At the r²SCAN level, PtNiNd$_2$O$_6$ (P2$_1$/c, monoclinic) shows a shear modulus of 64 GPa and an E of 171 GPa.
At the r²SCAN level, Zr5Co5Bi3 (R3m) shows a largest site-resolved magnetic moment of 1.58 Bohr magnetons, a magnetic polarization J of 0.09 T, an unsigned degree of spin polarisation at E$_F$ of 86 % and an energy by which FM order is favored over the best competing order of 13 meV per magnetic atom.
According to r²SCAN, CaFeIn3O4 (R3m) (remark: the magnetic order is undecided) has a magnetization M of 0.33 μB/atom.
At the r2SCAN+U level, Cr2MoO6 (Pbcn) shows a shear modulus of 62 GPa and an E of 168 GPa.
At the r²SCAN level, GaMn$_2$Zr$_3$N (Fd$\bar{3}$m, cubic) shows a largest site-resolved magnetic moment of 3.55 Bohr magnetons, a magnetic polarization J of 0.00 T, an unsigned degree of spin polarisation at E$_F$ of 0.00 % and an energy by which FM order is favored over the best competing order of -92 meV per magnetic atom.
According to r²SCAN, AlNiBaSi$_2$ (P3m1, trigonal) has a V/N of 21.0 Å^3/atom.
According to r2SCANh, Fe$_2$NiO$_4$ (C2/m, monoclinic) has a calculated band-gap energy of 2.49 eV.
According to GGA-PBEsol, Al$_3$Zn$_2$Ni$_4$Fe$_2$Ti (P$\bar{3}$m1, trigonal) has an E$_{form}$ of -0.45 eV per atom.
According to r2SCAN+rVV10, BiCuTiO4 (Cc) has a mass density of 7.20 g/cc, a formation energy with respect to competing phases of 38 meV per atom and a cohesive energy E$_c$ of 5.32 eV per atom.
At the r2SCAN+U level, FeCuY$_2$O$_5$ (Pnma, orthorhombic) shows an E$_{form}$ of -2.76 eV per atom.
According to r²SCAN, AlIn$_2$O$_4$ (R$\bar{3}$m, rhombohedral) has a V/N of 12.1 Å^3/atom.
At the r²SCAN level, VNbNaI$_6$ (P4$_2$/m, tetragonal) shows an E$_{form}$ of -0.82 eV per atom.
According to the learned potential PET-MAD, at its own relaxed structure and not DFT's, NbTi$_3$As$_5$ (Cmcm, orthorhombic) has a volume after relaxation with a machine learning potential of 18.62 Å^3/atom, a ML-potential energy of formation for structures optimised with the same potential of -0.717 eV per atom and a ΔE$_{MLIP}$ vs. competing phases (all phases MLIP-relaxed) of 201 meV per atom.
At the r²SCAN level, Mo2Mn6C3 (P-3m1) shows a V/N of 12.4 Å^3/atom.
At the r2SCAN+rVV10 level, Ti2VTeSe4 (P-1) shows a largest site-resolved magnetic moment of 2.31 Bohr magnetons, a magnetic polarization J of 0.00 T, an unsigned degree of spin polarisation at E$_F$ of 9 % and an energy by which FM order is favored over the best competing order of -84 meV per magnetic atom.
At the r2SCAN+rVV10 level, AlNiSb (R$\bar{3}$m, rhombohedral) shows a calculated band-gap energy of 0.00 eV.